{"formula": "ordered MgTe0.25Se0.5S0.25", "sg": "Pmn2_1, #31", "xc": "r2SCANh, of the electrons alone, at long wavelengths", "birefringence Δn": 0.031, "refractive index": 2.061}